Computed values

Task: estimate the r2SCAN+rVV10 result for Ca₅TeSe₄ in No. 87.
Answer: C16 10.1 GPa

Task: estimate the r2SCAN+rVV10 result for Bi3GaS6 in Cmc21.
Answer: ratio of bulk modulus to shear modulus 3.01, longitudinal speed of sound 3.80 km s⁻¹, shear wave velocity 1.82 km s⁻¹, Debye sound velocity v_D 2.05 km s⁻¹, Θ_D 211 K and glass limit of κ_lat 0.49 W/(m K)